DFT results

rVV10 run on SnTaS₄ in C2/m, free-standing 2D crystal, 5L finished: N(E) within ~0.2 eV of E_F = 0.407 states/eV per atom